DFT results

Q: What does HISS give for the O-vacancy pair (O<sub>i</sub>–V<sub>Si</sub>) in 4H-SiC (on the hexagonal site of Si, net spin 0 μB at charge 0 and 1 μB at charge -1) (remark: the same atoms are lower as another defect; the spin is unsure; may be a broken-symmetry spin state; this method missed its lab check)?
A: The (0/-1) defect level above the top of the valence band is 2.44 eV and the (0/-1) defect level below the bottom of the conduction band is 1.24 eV.

Task: estimate the HSE06 hybrid DFT result for the S-Li pair (S<sub>N</sub>–Li<sub>Ga</sub>) in wurtzite GaN in P6<sub>3</sub>mc (in its lowest form at each charge) (remark: its two charges lie on unlike sites or axes; not checked against measurements).
Answer: (0/-1) defect level above the top of the valence band 0.82 eV, d(E<sub>T</sub> − E<sub>V</sub>)/dp, 0/-1 level -7 meV/GPa and pressure coefficient of E<sub>C</sub> − ε(0/-1) 45 meV/GPa

Task: estimate the r2SCAN meta-GGA result for the Zn-Mg pair (Zn<sub>Al</sub>–Mg<sub>Al</sub>) in w-AlN (in its lowest form at each charge) (remark: the spin is unsure; one charge would lose its carrier to a band; not checked against measurements).
Answer: (+1/0) defect level above the top of the valence band -0.07 eV, d(E<sub>T</sub> − E<sub>V</sub>)/dp, +1/0 level -3 meV/GPa and pressure coefficient of E<sub>C</sub> − ε(+1/0) 45 meV/GPa

Task: estimate the r2SCAN with HSE06 band edges result for Ni on the Hf site in t-HfO<sub>2</sub> (remark: less sure for a partly filled d or f shell; the host's gap may be too narrow; this method missed its lab check).
Answer: (-2/-3) defect level above the top of the valence band 4.58 eV, (-2/-3) defect level below the bottom of the conduction band 1.79 eV, (-3/-4) defect level above the top of the valence band 5.00 eV and (-3/-4) defect level below the bottom of the conduction band 1.36 eV

Task: estimate the r2SCAN+rVV10 result for an adatom of Sn on free-standing monolayer InSe (remark: such values missed their lab check).
Answer: (0/-1) defect level above the top of the valence band 2.23 eV, (0/-1) defect level below the bottom of the conduction band -0.16 eV and absolute (0/-1) transition level (vacuum level = 0) -4.04 eV

Task: estimate the HISS result for interstitial H in BN in F-43m (net spin 1 μB at charge 0 and 0 μB at charge -1, in a metastable form at charge 0) (remark: this method missed its lab check).
Answer: (0/-1) defect level above the top of the valence band 4.24 eV and (0/-1) defect level below the bottom of the conduction band 2.41 eV

Q: What does r2SCAN+rVV10+SOC give for silicon atom replacing selenium in a free-standing 1T-ZrSe<sub>2</sub> monolayer (remark: depends on the cell's size; such values missed their lab check)?
A: The (+1/0) defect level above the top of the valence band is 0.54 eV, the (+1/0) defect level below the bottom of the conduction band is 0.15 eV and the absolute (+1/0) transition level (vacuum level = 0) is -5.29 eV.

Task: estimate the DD-RSH-CAM result for Sc on the Li site in ferroelectric LiTaO<sub>3</sub> in R3c (remark: less sure for a partly filled d or f shell).
Answer: (+2/+1) defect level above the top of the valence band 5.94 eV and (+2/+1) defect level below the bottom of the conduction band 0.60 eV

Q: What does HSE06 hybrid DFT give for O on Te's site beside O on Te's site in the same plane in free-standing monolayer 2H-MoTe<sub>2</sub> (remark: the defect holds the carrier little better than the perfect sheet does; such values missed their lab check)?
A: The (-1/-2) defect level above the top of the valence band is 1.89 eV, the (-1/-2) defect level below the bottom of the conduction band is -0.32 eV and the absolute (-1/-2) transition level (vacuum level = 0) is -3.32 eV.

Task: estimate the r2SCAN with HSE06 band edges result for Cr on the In site in InAlP<sub>2</sub> in P-4m2 (remark: less sure for a partly filled d or f shell; a charge may not be stable; this method missed its lab check).
Answer: (-1/-2) defect level above the top of the valence band 2.10 eV and (-1/-2) defect level below the bottom of the conduction band 0.16 eV

Task: estimate the HSE06 hybrid DFT result for Ni on Zn's site in wurtzite ZnO in P63mc (net spin 3 μB at charge +1 and 2 μB at charge 0).
Answer: (+1/0) defect level above the top of the valence band 1.03 eV and (+1/0) defect level below the bottom of the conduction band 1.51 eV
In experiments on ZnO (P63mc), the defect level below the conduction band is 0.036 eV (single crystal, for Ni, donor, Ni 7.0e17 cm-3, Hall effect vs temperature).

Task: estimate the HSE06 hybrid DFT result for the Ga-Ga pair (Ga<sub>Si</sub>–Ga<sub>Si</sub>) in diamond cubic Si (net spin 1 μB at charge -1 and 0 μB at charge -2) (remark: the pair isn't bound at some charges).
Answer: (-1/-2) defect level above the top of the valence band 0.91 eV and (-1/-2) defect level below the bottom of the conduction band 0.23 eV

Q: What does DD-RSH-CAM give for Pt on the Ga site in Ga<sub>7</sub>AlAs<sub>8</sub> in F-43m (an ordered alloy, on the 4a site with 4 As neighbours at a mean 2.46 Å) (remark: spin-orbit coupling matters here, and is left out; less sure for a partly filled d or f shell)?
A: The (+1/0) defect level above the top of the valence band is 0.37 eV, the (+1/0) defect level below the bottom of the conduction band is 1.34 eV, the (0/-1) defect level above the top of the valence band is 0.81 eV, the (0/-1) defect level below the bottom of the conduction band is 0.90 eV, the (-1/-2) defect level above the top of the valence band is 1.30 eV and the (-1/-2) defect level below the bottom of the conduction band is 0.40 eV.

Task: estimate the r2SCAN with HSE06 band edges result for W on Al's site in GaAl3P4 in P-43m (an ordered alloy) (remark: spin-orbit coupling matters here, and is left out; less sure for a partly filled d or f shell).
Answer: (+1/0) defect level above the top of the valence band 1.45 eV, (+1/0) defect level below the bottom of the conduction band 0.85 eV, (0/-1) defect level above the top of the valence band 2.14 eV and (0/-1) defect level below the bottom of the conduction band 0.17 eV

Task: estimate the r2SCAN+rVV10 with HSE06 band edges result for F on the Te site in zinc-blende CdTe in F-43m (remark: spin-orbit coupling matters here, and is left out; this method missed its lab check).
Answer: (+1/-1) defect level above the top of the valence band 1.17 eV and (+1/-1) defect level below the bottom of the conduction band 0.40 eV

Task: estimate the HSE06 hybrid DFT result for Au on the Ti site in rutile TiO<sub>2</sub> (net spin 0 μB at charge -1 and 1 μB at charge -2) (remark: depends on the cell's size; a lower state was found).
Answer: (-1/-2) defect level above the top of the valence band 2.31 eV and (-1/-2) defect level below the bottom of the conduction band 1.11 eV

Q: What does DD-RSH-CAM give for Bi on the Al site in ScAl<sub>7</sub>N<sub>8</sub> in Cm (an ordered alloy, on the 2a site with 4 N neighbours at a mean 1.91 Å) (remark: spin-orbit coupling matters here, and is left out)?
A: The (+2/+1) defect level above the top of the valence band is 2.38 eV, the (+2/+1) defect level below the bottom of the conduction band is 3.62 eV, the (+1/0) defect level above the top of the valence band is 2.93 eV and the (+1/0) defect level below the bottom of the conduction band is 3.08 eV.

Q: What does DD-r2SCAN give for a C-vacancy complex (V<sub>Ge</sub>–C<sub>Ge</sub>) in α-Ge (in its lowest form at each charge) (remark: the spin is unsure)?
A: The (-1/-2) defect level above the top of the valence band is 0.42 eV, the d(E<sub>T</sub> − E<sub>V</sub>)/dp, -1/-2 level is -3 meV/GPa and the pressure coefficient of E<sub>C</sub> − ε(-1/-2) is 52 meV/GPa.

Task: estimate the DD-r2SCAN result for La on the Hf site in HfZrO<sub>4</sub> in Pc (net spin 3 μB at charge +2 and 2 μB at charge +1) (remark: the same atoms are lower as another defect; the spin is unsure; the host itself traps this carrier about as well).
Answer: (+2/+1) defect level above the top of the valence band 0.81 eV and (+2/+1) defect level below the bottom of the conduction band 5.52 eV

Task: estimate the DD-RSH-CAM result for interstitial Pt in Ga<sub>3</sub>AlP<sub>4</sub> in P-43m (an ordered alloy) (remark: a lower state may be missing; spin-orbit coupling matters here, and is left out; less sure for a partly filled d or f shell; this method missed its lab check).
Answer: (+1/0) defect level above the top of the valence band 0.51 eV and (+1/0) defect level below the bottom of the conduction band 1.86 eV

Q: What does r2SCAN with HSE06 band edges give for Pt on the Zn site in MgZnO<sub>2</sub> in Pmc2<sub>1</sub> (an ordered alloy) (remark: spin-orbit coupling matters here, and is left out; less sure for a partly filled d or f shell; the host's gap may be too narrow)?
A: The (+1/0) defect level above the top of the valence band is 2.37 eV, the (+1/0) defect level below the bottom of the conduction band is 1.50 eV, the (0/-1) defect level above the top of the valence band is 3.01 eV and the (0/-1) defect level below the bottom of the conduction band is 0.86 eV.

Q: What does r2SCAN with HSE06 band edges give for Cr on the Al site in InAl<sub>3</sub>P<sub>4</sub> in P-43m (an ordered alloy) (remark: less sure for a partly filled d or f shell; the host's gap may be too narrow; this method missed its lab check)?
A: The (+1/0) defect level above the top of the valence band is 0.64 eV, the (+1/0) defect level below the bottom of the conduction band is 1.76 eV, the (0/-1) defect level above the top of the valence band is 1.54 eV and the (0/-1) defect level below the bottom of the conduction band is 0.86 eV.

Task: estimate the DD-RSH-CAM result for Ni on Si's site in Si2CN4 in Aea2 (remark: less sure for a partly filled d or f shell; this method missed its lab check).
Answer: (-1/-2) defect level above the top of the valence band 3.06 eV and (-1/-2) defect level below the bottom of the conduction band 4.39 eV

Q: What does HSE06 + a hydrogenic model with r2SCAN's band mass give for interstitial Zn in rhombohedral Bi2Te3 in R-3m (remark: a lower state may be missing; spin-orbit coupling matters here, and is left out; this method missed its lab check)?
A: The (+2/+1) defect level above the top of the valence band is 0.86 eV, the (+2/+1) defect level below the bottom of the conduction band is 0.00 eV, the (+1/0) defect level above the top of the valence band is 0.86 eV and the (+1/0) defect level below the bottom of the conduction band is 0.00 eV.